First-principles data

monoclinic In5GaP2As4 (space group Pm, no. 6) by mBJ -> theoretical bandgap energy 0.6 eV
tetragonal ordered Ge0.5Si0.5O2 (space group P-421m, no. 113), (100) facet, 8.6 Å thin film by DFT (PBE) -> EA 5.4 eV
tetragonal NaMnP (space group P4/nmm, no. 129), (100) facet, 9.4 Å thin film by DFT (PBE) -> work function Φ 3.1 eV
rhombohedral ordered In0.5Ga0.5P0.5Sb0.5 (space group R3m, no. 160), (11-20) facet, 4.2 Å thin film by PBE+D3(BJ) -> valence band maximum below the vacuum level 5.2 eV
Ti (space group Fm-3m), (110) surface, 17.2 Å film by DFT (PBEsol) -> surface energy 2.1 J m⁻²; vs experiment: Ti (phase not stated): mean surface energy 1.7 J/m² (high temperature, printed temperature unit doubtful)
hexagonal NiPt (space group P-6m2, no. 187), (11-20) facet, 9.4 Å thin film by PET-OMat-S (machine-learned potential) -> surface energy 2.2 J m⁻²
orthorhombic ordered W0.5Mo0.5Se1.5Te0.5 (space group Pmn21, no. 31), two-dimensional crystal, 1-layer slab by PBE+D3(BJ) (remark: doubtful) -> EA 3.9 eV
trigonal Hf3CN2 (space group P-3m1, no. 164), neutral Hf vacancy (V_Hf) (next to 6 N), calculated in a cell of 24 atoms by DFT (PBEsol) -> density of states within about 0.4 eV of the Fermi energy 0.166 states/eV per atom
monoclinic ordered In0.5Ga0.5P0.5As0.5 (space group Cm, no. 8), Te dopant on an As site (Te_As) (next to 3 Ga and 1 In), doped with 25% tellurium by DFT (PBE) -> cell parameter a 13.96 Å, cell length b 4.223 Å, unit-cell edge length c 7.267 Å, avg. dopant–NN distance (4 neighbors) 2.791 Å, relative change in volume per atom 5.601 %
3R-MoSe2 (space group R3m, no. 160), two-dimensional crystal, 2-layer-thick film by DFT-LDA (remark: doubtful) -> EA 4.0 eV
Sb4SeTe5 (space group C2/m) by RPBE (remark: doubtful: the k-points may have missed a band edge, or a crossing of bands) -> theoretical E_gap (HOMO-LUMO) 0.124 eV
trigonal InGaAlAs3 (space group P3m1, no. 156), (11-20) facet, 6.2 Å thin film by PBEsol+D3 -> EA 4.8 eV